Calculated properties

Task: estimate the r2SCAN result for InSn2ICl4 in I4/mcm, #140.
Answer: density 3.84 g/cm³, energy above competing phases 78 meV/atom and cohesive energy 2.86 eV/atom

Task: estimate the r2SCAN result for AuCu3-type LuGa3.
Answer: density 8.84 g/cm³, energy above competing phases -28 meV/atom, cohesive energy 3.71 eV/atom and states at Fermi level 0.41 per eV per atom

Task: estimate the r2SCAN result for PbB4O7 (lead tetraborate) in Pmn21, #31.
Answer: density 5.85 g/cm³, energy above competing phases -50 meV/atom and cohesive energy 6.38 eV/atom
Experimentally, it has a density of 5.85 g/cm³.

Task: estimate the optB86b-vdW result for InOCl (indium oxychloride) in Pmmn, #59.
Answer: density 4.66 g/cm³ and energy above competing phases -4 meV/atom
Experiment gives InOCl (Pmmn) a density of 4.64 g/cm³.

Q: What does r2SCAN+rVV10 give for Rb4Sb2O5 in P21/m?
A: The density is 4.43 g/cm³, the energy above competing phases is -11 meV/atom and the cohesive energy is 3.80 eV/atom.

Q: What does r2SCAN give for K2LiCaAu in P21/m, #11?
A: The density is 2.56 g/cm³, the energy above competing phases is 30 meV/atom, the cohesive energy is 2.10 eV/atom and the states at Fermi level is 0.58 per eV per atom.

Q: What does r2SCAN+rVV10 give for La2SnS5 in Pbam, #55?
A: The density is 5.14 g/cm³, the energy above competing phases is -30 meV/atom and the cohesive energy is 5.24 eV/atom.

Q: What does r2SCAN+D4 give for MoSeS (molybdenum sulfide selenide) in P-6m2, #187?
A: The density is 5.90 g/cm³ and the energy above competing phases is 13 meV/atom.